V_Al + 3 H near the a-Al2O3/a-InGaZnO4 interface, 1.8 Å into the amorphous Al2O3 from interface 1 by HSE06 (remark: one site in one model; not checked against measurements) → binding energy of 3 H atoms relative to separate interstitials 5.2 Å into amorphous Al2O3 (positive if bound), Fermi level at the amorphous InGaZnO4 valence-band edge -0.14 eV